## LiNbO3-type zinc metatitanate(11-20) surface, 5.1 Å thick film
DFT-PBE results
surface energy: 0.90 J/m^2

## Ti2SiGe (C2/m), (010) surface, 3.7 Å film
PET-OMat-S (machine-learned potential) results
surface energy: 1.54 J/m^2

## AuSn2(111) surface (Fm-3m, cubic), 7.7 Å thick film
DFT (LDA) results
surface energy: 0.51 J/m^2

## Pt2Ni3Cu(001) surface (P2/m, monoclinic), 12.5 Å thick film
PET-OMat-S (machine-learned potential) results
surface energy: 1.52 J/m^2

## zinc-blende BP (F-43m), (110) surface, 6.4 Å film
vdW-DF-C09 results
remark: doubtful: it includes the strain energy of another functional's geometry
surface energy: 2.39 J/m^2

## chalcopyrite BeSnP2(110) surface, 3.8 Å thick film
DFT-PBE results
remark: doubtful: it includes the strain energy of another functional's geometry
surface energy: 0.80 J/m^2

## Ti3NbN4(100) surface (I4/mmm, tetragonal), 8.6 Å thick film
optB88-vdW results
remark: doubtful: it includes the strain energy of another functional's geometry
surface energy: 1.65 J/m^2

## SnGe4C(11-20) surface (P3m1, trigonal), 5.8 Å thick film
DFT-PBE results
surface energy: 0.23 J/m^2

## H2Cd2O2BrCl(11-20) surface (P3m1, trigonal), 5.5 Å thick film
DFT-r2SCAN results
remark: doubtful: it includes the strain energy of another functional's geometry
surface energy: 0.41 J/m^2

## SrCaTi2O6(100) surface (I-42m, tetragonal), 10.8 Å thick film
DFT-PBEsol results
surface energy: 1.01 J/m^2

## YSc2InN4 (I4/mmm), (100) surface, 7.0 Å film
RPBE results
remark: doubtful: it includes the strain energy of another functional's geometry
surface energy: 0.78 J/m^2

## BeZnO2(110) surface (I-42d, tetragonal), 6.1 Å thick film
DFT-PBE results
surface energy: 1.02 J/m^2

## GaAl2 (C2/c), (001) surface, 4.6 Å film
DFT-PBEsol results
surface energy: 0.81 J/m^2

## tetragonal tungsten disilicide(001) surface, 15.6 Å thick film
PET-MAD-S 1.6 (machine-learned potential) results
surface energy: 2.19 J/m^2

## rock-salt yttrium bismuthide(110) surface, 13.2 Å thick film
DFT (LDA) results
remark: doubtful: it includes the strain energy of another functional's geometry
surface energy: 1.14 J/m^2

## TaNb2C3(010) surface (Immm, orthorhombic), 4.4 Å thick film
DFT-PBEsol results
surface energy: 1.89 J/m^2

## ordered Ta0.5Nb0.5(100) surface (Cmmm, orthorhombic), 9.8 Å thick film
DFT-PBEsol results
surface energy: 2.65 J/m^2

## AgTaS3(110) surface (Cmcm, orthorhombic), 9.7 Å thick film
PET-OMAD-S (machine-learned potential) results
surface energy: 0.95 J/m^2

## ZrO2 (P42/nmc), (100) surface, 7.2 Å film
DFT-PBE results
surface energy: 0.87 J/m^2
lab value: ZrO2 (tetragonal, P42/nmc): mean surface energy = 0.9 J/m² (nanostructure, surface enthalpy, nanocrystalline samples, area from XRD crystallite size, oxide melt solution calorimetry)

## ZrGeO4 (Cmmm), (100) surface, 6.5 Å film
MACE-MPA-0 (machine-learned potential) results
surface energy: 0.52 J/m^2

## ZrGe2SiO8(010) surface (Cmmm, orthorhombic), 9.6 Å thick film
SevenNet-l3i5 (machine-learned potential) results
surface energy: 0.83 J/m^2

## InGaPAs(010) surface (Cm, monoclinic), 10.3 Å thick film
DFT-r2SCAN results
surface energy: 0.56 J/m^2

## BiSb (R3m), (11-20) surface, 11.1 Å film
DFT-PBEsol results
surface energy: 0.47 J/m^2

## NaCl-type tin selenide(001) surface, 14.9 Å thick film
PET-MAD-S 1.6 (machine-learned potential) results
surface energy: 0.23 J/m^2

## Al4PAs2Sb(010) surface (Cm, monoclinic), 10.2 Å thick film
SevenNet-0 (machine-learned potential) results
surface energy: 0.56 J/m^2

## In4GaP3Sb2(11-20) surface (R3m, rhombohedral), 8.5 Å thick film
PET-MAD-S 1.6 (machine-learned potential) results
surface energy: 0.46 J/m^2

## hexagonal germanium dioxide(0001) surface, 11.6 Å thick film
PBE+D3(BJ) results
surface energy: 0.77 J/m^2

## FeB-type YNi(010) surface, 4.1 Å thick film
DFT-PBE results
surface energy: 1.20 J/m^2

## ZrVC2(11-20) surface (R-3m, rhombohedral), 4.7 Å thick film
DFT-PBEsol results
surface energy: 3.22 J/m^2

## silver copper sulfide (AgCuS) (Cmcm, orthorhombic), (100) surface, 5.8 Å thick film
DFT-PBEsol results
surface energy: 0.38 J/m^2

## CoCu(11-20) surface (R-3m, rhombohedral), 6.2 Å thick film
AM05 results
remark: doubtful: it includes the strain energy of another functional's geometry
surface energy: 2.65 J/m^2

## BeGeAs2(11-20) surface (R3m, rhombohedral), 3.8 Å thick film
DFT-PBEsol results
surface energy: 0.68 J/m^2